{"formula": "EtSH adsorbed on bare zinc-blende ZnS(110)", "case": "coverage 0.82 per nm², intact", "xc": "r2SCAN+rVV10", "shortest S-Zn bond length between adsorbate and surface [Å]": 2.44}